First-principles data

Crystal  Space group  Case  Functional  Remark  Result
Si(001)-(2×1):H with non-rebonded SB steps  -  reaction SnCl4(g) + H* → SnCl3* + HCl(g) (exchange with a surface group; the two bonds swap partners) at a surface Si atom at a step's edge, surface supercell of 4.73 nm²  r2SCAN+rVV10  -  R(Sn-Si) in the transition-state geometry, new bond 2.73 angstrom; R(Cl-H) in the transition-state geometry, new bond 1.75 angstrom; d(Sn–Cl) at the TS (bond cleaved) 2.62 angstrom; d(Si–H) at the TS (bond cleaved) 1.73 angstrom; lower-bound estimate of the transition structure's imaginary frequency 829 cm⁻¹
a-InGaZnO (In:Ga:Zn = 1:2:1)  -  O atom (bonded to 3 Ga; 3.84 Å from the defect) at interstitial H (charge -1; as a hydroxyl; nearest metals Ga at 2.3 Å, In at 2.4 Å, Ga at 2.6 Å, Zn at 2.6 Å and In at 2.6 Å)  DFT-r2SCAN  not checked against measurements; a learned potential made the glass; metals trap two of the electrons, and in HSE06 such forms are almost never as stable as charge +1; includes a lasting rearrangement of the glass; without the cell's charged background, about 0.2 eV higher per unit of positive charge; with the core hole its sign may differ  initial-state chemical shift of the O 1s binding energy from its mean in the defect-free film 0.41 eV; change in the atom's initial-state O 1s binding energy on introducing the defect -0.25 eV
the aqueous equilibrium C3H11N2⁺ ⇌ C3H10N2 + H⁺  -  ligand, in any protonation state: 1,3-diaminopropane  DLPNO-CCSD(T)/CBS//B3LYP-D4 plus ωB97M-V/SMD solvation with no outer waters and a literature proton hydration energy  the same calculation in ωB97M-V/SMD missed its lab check; the method's mean absolute error on like measurements is 3.2 log units  pK_a at 25 °C 11.0
monoclinic HfO2  P21/c  niobium–vacancy complex (Nb_Hf–V_O), O site, CN = 4 (Hf), d_avg = 2.20 Å, M = 1 μB (q = 0), 2 μB (q = -1)  DFT-HSE06  such energies were too low in their lab check  Eem for electron capture at q = 0 (vertical, if radiative) 0.32 eV; optical ionization energy (vertical) for electron detrapping from charge -1 1.91 eV
one CO molecule on free-standing graphene with a six-atom hole (one ring) whose 6 rim atoms each carry one H  -  -  transition-state theory on r2SCAN+rVV10  not checked against measurements; rough, by a factor of ten or more; no tunnelling  common logarithm of the passage rate in s⁻¹ through one opening from gas at 1 bar and 25 °C -24.2; log10(A/s⁻¹) for barrier crossing through the sheet, per pore, from the gas at 1 bar and 25 °C 3.9; common logarithm of the passage rate in s⁻¹ through one opening from gas at 1 bar and 400 °C -8.0; log10(A/s⁻¹) for barrier crossing through the sheet, per pore, from the gas at 1 bar and 400 °C 4.5
amorphous Si3N4 with NH2 and NH surface densities of 4.3 and 4.3 nm⁻²  -  etch step (*N)3Si(NH2) + HF(g) → (*N)3SiF + NH3(g) (HF replacing NH2), four-coordinate Si site, Si-N = 1.72/1.75/1.77/1.77 Å in the initial state, 1.72 Å bond dissociates, 1.16 nm² periodic cell  HSE06-D3(BJ)//r2SCAN+rVV10 with a CCSD(T) cluster correction  not checked against measurements; one patch of a glass that a learned potential made; one site of one small amorphous model; the surface is metastable, as it has a lower form  reactant adsorption energy (negative if bound) -0.83 eV
tetragonal (P42/nmc) phase of Hf0.5Zr0.5O2 doped with Eu on 6.25% of cation sites, with 1.56% of the O sites vacant for charge compensation  -  σ = 0, single SQS configuration, Hf15Zr15Eu2O63  DFT-HSE06  not checked against measurements; the tetragonal cell is distorted, and is tetragonal only on average  shortest lattice parameter of the pseudocubic cell 5.106 angstrom; intermediate pseudo-cubic cell parameter 5.110 angstrom; longest pseudocubic lattice constant 5.190 angstrom
low-density amorphous InGaZnO4 (5.53 g/cm³)  -  O atom (bonded to 3 In and 1 Ga; 2.92 Å from the defect) at an O vacancy (charge 0; the missing O was bonded to 2 In and 1 Ga; nearest metals In at 1.5 Å, Ga at 1.7 Å, In at 2.5 Å, Zn at 3.2 Å and In at 3.5 Å)  DFT-r2SCAN  such values missed their lab check; a learned potential made the glass  electric quadrupole coupling constant C_Q of the O-17 nucleus 4.10 MHz; η (EFG) 0.60